Computed values

At the transition-state theory on rev-vdW-DF2//r2SCAN+rVV10 level, the reaction Mo(CO)6 → Mo(CO)5* + CO* at a full inhibitor layer of butanethiol (bound by BuSH → C4H9S* + ½ H2; 5.9 per nm²) on clean Mo(110) surface (1.54 nm² periodic slab, gas held at 10 Pa) (remark: not checked against measurements; a higher saddle may lie on the way; from a constrained structure, not a true saddle; other bonds change too; the inhibitors move aside, over an unknown barrier; the top is only an upper limit; the top may be a constrained point on the way into the layer; with estimated vibrations) shows a log10 of the net rate per site in s⁻¹, ignoring competing reactions (150 °C) of -22.6, a log10 of the net rate per site in s⁻¹, ignoring competing reactions (250 °C) of -18.7 and a log10 of the net rate per site in s⁻¹, ignoring competing reactions (350 °C) of -16.0.

At the transition-state theory on optB88-vdW//r2SCAN+rVV10 level, the reaction [C4H9S]* + HfCl4 → Cl* + [C4H9S]HfCl3 at a full inhibitor layer of butanethiol (bound by BuSH + OH* → C4H9S* + H2O; 5.8 per nm²) on hydroxylated hexagonal La2O3(0001) slab with a surface OH concentration of 10.0 nm⁻² (1.20 nm² periodic slab, gas held at 10 Pa) (remark: not checked against measurements; a higher saddle may lie on the way; from a constrained structure, not a true saddle; other bonds change too; the slab has a lower form; the surface has many forms, and lower ones may exist; with estimated vibrations) shows a log10 of the net rate per site in s⁻¹, ignoring competing reactions (150 °C) of -26.6, a log10 of the net rate per site in s⁻¹, ignoring competing reactions (250 °C) of -21.9 and a log10 of the net rate per site in s⁻¹, ignoring competing reactions (350 °C) of -18.8.

At the transition-state theory on r2SCAN+rVV10 level, the reaction O-H* + MoO2(acac)2 → O-MoO2(acac)* + Hacac (MoO2(acac)2 = bis(acetylacetonato)dioxomolybdenum) on TiN(111) ending in a complete oxygen layer at the would-be nitrogen sites, with every third O atom bonded to H (1.62 nm² periodic slab, gas held at 10 Pa) (remark: this method missed its lab check on sticking probabilities; a structure isn't fully relaxed; includes a rearrangement of the surface; other bonds change too; the path was followed in a higher electronic state) shows a log10 of the net rate per site in s⁻¹, ignoring competing reactions (150 °C) of -6.7, a log10 of the net rate per site in s⁻¹, ignoring competing reactions (250 °C) of -3.2, a log10 of the net rate per site in s⁻¹, ignoring competing reactions (350 °C) of -3.1 and a log10 of the net rate per site in s⁻¹, ignoring competing reactions (450 °C) of -3.1.

At the transition-state theory on r2SCAN+rVV10 level, the reaction O-H* + Ru(EtCp)(dmpd) → O-Ru(EtCp)* + Hdmpd (Ru(EtCp)(dmpd) = (2,4-dimethylpentadienyl)(ethylcyclopentadienyl)ruthenium) at a full inhibitor layer of (dimethylamino)trimethylsilane (bound by SiMe3(NMe2) + H* → SiC3H9* + C2H7N; 2.8 per nm²), less one molecule per cell, on a-SiO2 slab with 4.1 surface OH per nm² (1.45 nm² periodic slab, gas held at 10 Pa) (remark: not checked against measurements; from a constrained structure, not a true saddle; one patch of a glass that a learned potential made; the slab has a lower form; the top may be a constrained point on the way into the layer; with estimated vibrations) shows a log10 of the net rate per site in s⁻¹, ignoring competing reactions (150 °C) of -14.3, a log10 of the net rate per site in s⁻¹, ignoring competing reactions (250 °C) of -12.0 and a log10 of the net rate per site in s⁻¹, ignoring competing reactions (350 °C) of -10.4.

According to transition-state theory on optB88-vdW//r2SCAN+rVV10, the reaction Mo(MeCp)(CO)2(NO) → O* + C8H7MoNO2* (Mo(MeCp)(CO)2(NO) = dicarbonyl(methylcyclopentadienyl)(nitrosyl)molybdenum) at a full inhibitor layer of butanethiol (bound by BuSH → C4H9S* + ½ H2; 6.1 per nm²), less one molecule per cell, on clean W(110) surface (1.48 nm² periodic slab, gas held at 10 Pa) (remark: not checked against measurements; a spectator ligand has slipped on or left its metal; from a constrained structure, not a true saddle; the inhibitors move aside, over an unknown barrier; the reference layer relaxed to a lower form; the top may be a constrained point on the way into the layer; with estimated vibrations) has a log10 of the net rate per site in s⁻¹, ignoring competing reactions (150 °C) of -17.6, a log10 of the net rate per site in s⁻¹, ignoring competing reactions (250 °C) of -14.6 and a log10 of the net rate per site in s⁻¹, ignoring competing reactions (350 °C) of -12.6.

According to transition-state theory on HSE06-D3(BJ)//r2SCAN+rVV10, the reaction Ru(C6H6)(chd·H)* + H2 → Ru(chd·H)(H2)* + C6H6 (with the co-reactant's H-H bond parted) on amorphous Al2O3 at 7.2 OH·nm⁻² bearing the O-Ru(C6H6)(chd·H)* species left when Ru(C6H6)(chd) reacts with O-H* and the H goes onto the chd ring (1.11 nm² periodic slab, gas held at 10 Pa) (remark: not checked against measurements; a higher saddle may lie on the way; a lower path may exist; one patch of a glass that a learned potential made; the slab has a lower form; with estimated vibrations) has a log10 of the net rate per site in s⁻¹, ignoring competing reactions (150 °C) of -7.2, a log10 of the net rate per site in s⁻¹, ignoring competing reactions (250 °C) of -5.1, a log10 of the net rate per site in s⁻¹, ignoring competing reactions (350 °C) of -3.6 and a log10 of the net rate per site in s⁻¹, ignoring competing reactions (450 °C) of -2.6.

At the transition-state theory on HSE06-D3(BJ)//r2SCAN+rVV10 level, the reaction O-[C3H9Si]* + HfCl4 → O-HfCl3* + [C3H9Si]Cl at a full inhibitor layer of (dimethylamino)trimethylsilane (bound by SiMe3(NMe2) + H* → SiC3H9* + C2H7N; 2.3 per nm²), less one molecule per cell, on hydroxylated rutile-type SnO2(110) with 4.7 μ1-OH and 4.7 μ2-OH per nm² (1.29 nm² periodic slab, gas held at 10 Pa) (remark: not checked against measurements; from a constrained structure, not a true saddle; sensitive to the slab's thickness; with estimated vibrations) shows a log10 of the net rate per site in s⁻¹, ignoring competing reactions (150 °C) of -17.4, a log10 of the net rate per site in s⁻¹, ignoring competing reactions (250 °C) of -11.6 and a log10 of the net rate per site in s⁻¹, ignoring competing reactions (350 °C) of -7.6.

According to transition-state theory on r2SCAN+rVV10, the reaction Ru(EtCp)2 → C14H17Ru* + H* (by C-H scission; Ru(EtCp)2 = bis(ethylcyclopentadienyl)ruthenium) at a full inhibitor layer of bis(dimethylamino)dimethylsilane (bound by SiMe2(NMe2)2 + H* → SiC4H12N* + C2H7N; 2.0 per nm²) on a-MoO3 with 4.1 OH/nm² (Mo native oxide model) (1.46 nm² periodic slab, gas held at 10 Pa) (remark: not checked against measurements; a structure isn't fully relaxed; from a constrained structure, not a true saddle; one patch of a glass that a learned potential made; the product can fall back, so it assumes a further step that takes 1 s; with estimated vibrations) has a log10 of the net rate per site in s⁻¹, ignoring competing reactions (150 °C) of -14.7, a log10 of the net rate per site in s⁻¹, ignoring competing reactions (250 °C) of -12.2 and a log10 of the net rate per site in s⁻¹, ignoring competing reactions (350 °C) of -12.1.

At the transition-state theory on rev-vdW-DF2//r2SCAN+rVV10 level, the reaction C5H14NSi* + H2O → SiMe3(NMe2) + OH* at a full inhibitor layer of (dimethylamino)trimethylsilane (bound by SiMe3(NMe2) → SiC5H14N* + ½ H2; 2.0 per nm²) on bare Co(0001) (1.47 nm² cell, gas at 10 Pa) (remark: r2SCAN+rVV10 missed its lab check on layers' densities and losses) shows a log10 of the net rate per site in s⁻¹, ignoring competing reactions (150 °C) of -2.0, a log10 of the net rate per site in s⁻¹, ignoring competing reactions (250 °C) of -1.3, a log10 of the net rate per site in s⁻¹, ignoring competing reactions (350 °C) of -0.8 and a log10 of the net rate per site in s⁻¹, ignoring competing reactions (450 °C) of -0.4.

At the transition-state theory on ωB97M-V//r2SCAN+rVV10 level, the reaction Si-H* + Ru(tmm)(CO)3 → Si-Ru(CO)3(tmm·H)* (Ru(tmm)(CO)3 = tricarbonyl(trimethylenemethane)ruthenium) on β-Si3N4(0001) surface terminated with 6.0 Si-H and 6.0 NH groups per nm² (1.50 nm² periodic slab, gas held at 10 Pa) (remark: r2SCAN+rVV10 missed its lab check on sticking probabilities; from a constrained structure, not a true saddle; the product can fall back, so it assumes a further step that takes 1 s; with estimated vibrations) shows a log10 of the net rate per site in s⁻¹, ignoring competing reactions (150 °C) of -27.5, a log10 of the net rate per site in s⁻¹, ignoring competing reactions (250 °C) of -22.6, a log10 of the net rate per site in s⁻¹, ignoring competing reactions (350 °C) of -19.2 and a log10 of the net rate per site in s⁻¹, ignoring competing reactions (450 °C) of -16.9.

At the transition-state theory on HSE06-D3(BJ)//r2SCAN+rVV10 level, the reaction Ru(tmm)(CO)3 → Ru(tmm)(CO)2* + CO (Ru(tmm)(CO)3 = tricarbonyl(trimethylenemethane)ruthenium) at a full inhibitor layer of (dimethylamino)trimethylsilane (bound by SiMe3(NMe2) + H* → SiC3H9* + C2H7N; 3.3 per nm²), less one molecule per cell, on Si0.5Ge0.5(100) terminated with OH on the Si atom and H on the Ge atom of every dimer, on alternate sides of the row (1.22 nm² periodic slab, gas held at 10 Pa) (remark: not checked against measurements; a spectator ligand has slipped on or left its metal; from a constrained structure, not a true saddle; one random arrangement of the alloy; the constraint may raise the top; the true top may be higher; with estimated vibrations) shows a log10 of the net rate per site in s⁻¹, ignoring competing reactions (150 °C) of -19.6, a log10 of the net rate per site in s⁻¹, ignoring competing reactions (250 °C) of -16.2 and a log10 of the net rate per site in s⁻¹, ignoring competing reactions (350 °C) of -13.8.

According to transition-state theory on r2SCAN+rVV10, the reaction [C4H9S]* + Ru(tmm)(CO)3 → [C4H9S]Ru(tmm)(CO)2* + CO (Ru(tmm)(CO)3 = tricarbonyl(trimethylenemethane)ruthenium) at a full inhibitor layer of butanethiol (bound by BuSH + OH* → C4H9S* + H2O; 5.7 per nm²) on w-CoO(0001) with a bridging OH density of 5.7 × 10¹⁴ cm⁻² (Co native oxide model) (1.40 nm² periodic slab, gas held at 10 Pa) (remark: not checked against measurements; from a constrained structure, not a true saddle; the final products' energy is unknown; with estimated vibrations) has a log10 of the net rate per site in s⁻¹, ignoring competing reactions (150 °C) of -71.8, a log10 of the net rate per site in s⁻¹, ignoring competing reactions (250 °C) of -58.2 and a log10 of the net rate per site in s⁻¹, ignoring competing reactions (350 °C) of -48.9.

According to transition-state theory on optB88-vdW//r2SCAN+rVV10, the reaction Ru(EtCp)2 → C14H17Ru* + H* (by C-H scission, and then H2O leaves to the gas; Ru(EtCp)2 = bis(ethylcyclopentadienyl)ruthenium) at a full inhibitor layer of pyridine (bound by pyridine → pyridine*; 1.9 per nm²), less one molecule per cell, on non-crystalline RuO2 skin on Ru(0001) carrying 3.8 OH groups per nm² (native oxide of ruthenium, modelled) (1.57 nm² periodic slab, gas held at 10 Pa) (remark: not checked against measurements; a higher saddle may lie on the way; an unconfirmed saddle; its electronic state is in doubt; one patch of a glass that a learned potential made; with estimated vibrations) has a log10 of the net rate per site in s⁻¹, ignoring competing reactions (150 °C) of -6.9, a log10 of the net rate per site in s⁻¹, ignoring competing reactions (250 °C) of -3.1 and a log10 of the net rate per site in s⁻¹, ignoring competing reactions (350 °C) of -2.0.

At the transition-state theory on r2SCAN+rVV10 level, the reaction Hf(NEtMe)4 → HfC12H32N4(H)* (in which the surface's O-H bond parts, with what it took from the surface in brackets; Hf(NEtMe)4 = tetrakis(ethylmethylamido)hafnium) at a full inhibitor layer of acetylacetone (enol) (bound by Hacac + OH* → C5H7O2* + H2O; 3.3 per nm²) on a-HfO2 slab with 6.7 surface OH per nm² (1.19 nm² periodic slab, gas held at 10 Pa) (remark: not checked against measurements; a product has no bond to the surface, and might desorb; crowded by its periodic images; one patch of a glass that a learned potential made; the product can fall back, so it assumes a further step that takes 1 s; with estimated vibrations) shows a log10 of the net rate per site in s⁻¹, ignoring competing reactions (150 °C) of -25.8, a log10 of the net rate per site in s⁻¹, ignoring competing reactions (250 °C) of -24.4 and a log10 of the net rate per site in s⁻¹, ignoring competing reactions (350 °C) of -23.4.

According to transition-state theory on optB88-vdW//r2SCAN+rVV10, the reaction HfI4 → HfI3* + I* at a full inhibitor layer of acetic acid (bound by AcOH → C2H3O2* + ½ H2; 6.7 per nm²), less one molecule per cell, on clean Cu(111) surface (1.48 nm² periodic slab, gas held at 10 Pa) (remark: not checked against measurements; from a constrained structure, not a true saddle; the inhibitors move aside, over an unknown barrier; the top may be a constrained point on the way into the layer; with estimated vibrations) has a log10 of the net rate per site in s⁻¹, ignoring competing reactions (150 °C) of -2.0, a log10 of the net rate per site in s⁻¹, ignoring competing reactions (250 °C) of -1.8 and a log10 of the net rate per site in s⁻¹, ignoring competing reactions (350 °C) of -1.7.

At the transition-state theory on r2SCAN+rVV10 level, the reaction Si-H* + SnCl4 → Si-SnCl3* + HCl on H/Si(100)-(2×1) at one H per dimer atom (1.18 nm² periodic slab, gas held at 10 Pa) (remark: this method missed its lab check on sticking probabilities; an approximate top, which may be no true saddle) shows a log10 of the net rate per site in s⁻¹, ignoring competing reactions (150 °C) of -9.2, a log10 of the net rate per site in s⁻¹, ignoring competing reactions (250 °C) of -7.3, a log10 of the net rate per site in s⁻¹, ignoring competing reactions (350 °C) of -6.0 and a log10 of the net rate per site in s⁻¹, ignoring competing reactions (450 °C) of -5.0.